Sb_1 on W(211); PBEsol; distance to the closest W atom at the transition state for the easiest surface hop: 2.79 Å; height above the topmost atom of the clean surface at the saddle point of the lowest-barrier hop: 1.59 Å; q_Bader(TS), lowest-barrier hop: -0.28 e; magnitude of the adatom's Hirshfeld spin moment at the transition state of the lowest-barrier hop: 0.00 Bohr magnetons
baddeleyite (ZrO2), Pt-on-Zr substitution, net spin 1 μB at charge -1 and 0 μB at charge -2, in a metastable form at charge -1; DD-r2SCAN (remark: one charge is never the lowest (negative U)); configuration-coordinate difference ΔQ between the q = -1 and q = -2 equilibrium geometries: 3.00 amu^½ Å; max. atomic displacement, -1/-2: 0.18 Å
the transition state of the gas-phase protolysis WOCl4 + CH3C(O)OH → WO(CH3C(O)O)Cl3 + HCl, singlet path; ωB97X-D3(BJ); absolute value of the imaginary frequency: 43 cm^-1; net charge of the first reactant fragment from Hirshfeld population analysis: 0.02 e
hexagonal Ta5N6 (space group P63/mcm, no. 193), H interstitial migration, no tunneling, in the slowest direction, within the (001) plane; RPBE + harmonic transition-state theory on rescaled r2SCAN geometries and vibrations (remark: not checked against measurements; the real crystal is probably full of vacancies, unlike this ideal one; most of the impurity would be trapped at vacancies, so a measured diffusivity would be lower); log₁₀ D (D in m²/s) at 100 °C: -40.1; log₁₀ D (D in m²/s) at 400 °C: -24.8; log₁₀ D (D in m²/s) at 800 °C: -17.7; diffusion E_a (local Arrhenius slope, 400 °C): 2.54 eV; log10 of the diffusion pre-exponential factor D_0 (m²/s) at 400 °C: -5.7